At the r2SCAN level, Hf2PdPt3 in P4mm shows a colour CIELAB (L*) of 68, a colour CIELAB (a*) of 3, a colour CIELAB (b*) of -1 and a colour CIELAB (C*) of 3.
According to r2SCAN, Ba3SrTe2O9 in P-3m1 has a colour CIELAB (L*) of 36, a colour CIELAB (a*) of 21, a colour CIELAB (b*) of 5 and a colour CIELAB (C*) of 21.